Calculated properties

Within r2SCAN+rVV10, ordered SnSe1.5S0.5 [P-1] is found to have a bulk-to-shear modulus ratio of 1.65, a speed of sound (longitudinal) of 3.24 km s⁻¹, a sound velocity v_T (shear mode) of 1.88 km s⁻¹, an average elastic wave velocity v_m of 2.08 km s⁻¹, a Debye temperature of 209 K and a κ_min of 0.44 W/mK.
Within r2SCAN+rVV10, CsSnBrCl2 [I4/mcm] is found to have an energy spacing of the two uppermost valence bands of 3.00 eV.
K2SrCuCl5 [Cmc2_1] was studied in r2SCAN+rVV10, where its energy above the hull (EAH) equals 33 meV atom⁻¹, its atomization energy per atom equals 3.72 eV/atom and its mass density equals 2.84 g cm⁻³.
ordered Ba0.8Sr0.2H2 [R-3m] was studied in DFT-r2SCAN, where its energy above the hull (EAH) equals 46 meV atom⁻¹, its atomization energy per atom equals 2.82 eV/atom and its mass density equals 3.53 g cm⁻³.
Cs2CuBr3 [C2/c] was studied in r2SCAN+rVV10, where its energy above the hull (EAH) equals 17 meV atom⁻¹, its atomization energy per atom equals 3.17 eV/atom and its mass density equals 4.40 g cm⁻³.
Within DFT-r2SCAN, AgCrHfS4 [Imma] is found to have a mean Bader effective charge Q_B of Ag of 0.48 e, a mean Bader effective charge Q_B of Cr of 1.42 e, a mean Bader effective charge Q_B of Hf of 2.27 e and a mean Bader effective charge Q_B of S of -1.04 e.
Within DFT-r2SCAN, Mg5Au [Cmmm] is found to have a mean Bader effective charge Q_B of Mg of 1.00 e and a mean Bader effective charge Q_B of Au of -4.67 e.
TlReCl4 [P-1] was studied in r2SCAN+rVV10, where its electron occupation of the 6s subshell per thallium atom equals 1.9, its centroid of the occupied Tl 6s PDOS (E_VBM = 0) equals -4.04 eV, its electron occupation of the 6p subshell per thallium atom equals 0.8, its electron occupation of the 5d subshell per rhenium atom equals 5.2, its centroid of the occupied Re 5d PDOS (E_VBM = 0) equals -3.35 eV and its electron occupation of the 3p subshell per chlorine atom equals 5.3.
CsPdHCl6 [P-1] was studied in DFT-HSE06, where its calculated energy band gap equals 2.2 eV.
Within DFT-r2SCAN, NbNi6Zn [P4/mmm] is found to have a worst-axis resistivity scaling figure of merit ρ_0 × λ of 25.5 ×10⁻¹⁶ Ω m² and a transport spin polarization of -3 %.
Within DFT-r2SCAN, Nb2VZn [P4/mmm] is found to have a spectral width of the indefinite-permittivity range of 0.00 eV and a mean interband ε″ (800–2500 nm) of 41.
Within r2SCAN+rVV10, C20H12N2O2 [P-1] is found to have a mean Bader effective charge Q_B of C of 0.18 e, a mean Bader effective charge Q_B of H of 0.14 e, a mean Bader effective charge Q_B of O of -1.23 e and a mean Bader effective charge Q_B of N of -1.36 e.